First-principles data

At the r2SCAN + transition-state theory level, interstitial H in amorphous Sn-Zn oxide (Sn:Zn = 1:1) (155-atom sample no. 4) (remark: a learned potential made the glass; the activation energy is too high, to judge by measurements on In-Ga-Zn oxides) shows a log10 of the defect diffusivity in cm²/s, charge +1, 100 °C of -16.8, a log10 of the defect diffusivity in cm²/s, charge +1, 200 °C of -13.7, a log10 of the defect diffusivity in cm²/s, charge +1, 300 °C of -11.7 and a log10 of the defect diffusivity in cm²/s, charge +1, 400 °C of -10.3.